| Compound | Symmetry | Theory | Result |
|---|---|---|---|
| β-ZrSi | Cmcm | DFT-r2SCAN | imaginary part of the dielectric constant due to interband transitions at 0.5 eV 52; imaginary part of the dielectric constant due to interband transitions at 0.75 eV 45; imaginary part of the dielectric constant due to interband transitions at 1 eV 38; imaginary part of the dielectric constant due to interband transitions at 1.25 eV 28; imaginary part of the dielectric constant due to interband transitions at 1.5 eV 23; imaginary part of the dielectric constant due to interband transitions at 2 eV 17 |
| TaPdB | Cmcm | DFT-r2SCAN | Bader volume averaged over Ta sites 12.1 Å3; Bader volume averaged over Pd sites 16.2 Å3; Bader volume averaged over B sites 8.7 Å3 |
| C₉H₇FO₂S | P1̄ | r²SCAN+rVV10 | shear modulus G 5.0 GPa; Young's modulus (Y) 13.4 GPa; Poisson ratio (ν) 0.33; ρ_calc 1.61 g/cc; bulk modulus of elasticity 12.4 GPa; universal anisotropy index A^U 6.6 |
| CuZn2IrO6 | P21/c | DFT-r2SCAN | magnitude of ms(Ir) with SOC 0.66 Bohr magnetons |
| ZnBe2Te3 | Cc | r²SCAN shifted to the HSE06 gap + spin-orbit coupling | computed absorption onset relative to the band gap 0.88 eV; direct absorption edge (α = 10 μm⁻¹) 3.68 eV; direct contribution to the absorption coefficient at 589 nm 0.00 per μm; photovoltaic efficiency limit of a 0.5 μm film from direct optical transitions 2.1 % |
| Y₄MgRh₂Cu | P4/mmm | DFT-r2SCAN | volume-normalised absorption cross-section of a small spherical particle in water over 400–700 nm 21 μm²/μm³; volume-normalised absorption cross-section of a small spherical particle in water over 700–1350 nm 9.7 μm²/μm³ |
| CaMnPH | P4/nmm | DFT-r2SCAN | bulk modulus B 55 GPa |
| Y₂Ni₃RhSi₄ | P4̄m2 | DFT-r2SCAN | real part of the dielectric constant at a wavelength of 633 nm -0.40; imaginary part of the dielectric constant at a wavelength of 633 nm 15 |
| Ca2Pd3Au3 | Pmmm | DFT-r2SCAN | average Ca Bader charge 1.36 e; average Pd Bader charge -0.37 e; average Au Bader charge -0.54 e |
| FeRhPd₂ | P4mm | DFT-r2SCAN | iron site moment 3.39 Bohr magnetons; rhodium site moment 0.95 Bohr magnetons |
| PbBi2NiO6 | R3 | r²SCAN+U | valence-band hole effective mass within the ab plane 4.9 m_e; hole effective mass along the c axis 8.2 m_e |
| C4H7NO6P2S2 | P-1 | r²SCAN+rVV10 shifted to the HSE06 gap | refractive index extrapolated to infinite wavelength 1.79; high-frequency dielectric constant 3.22; refractive index at a wavelength of 589 nm 1.84; optical birefringence (λ → ∞) 0.279; Δn at 589 nm 0.330; νd 25 |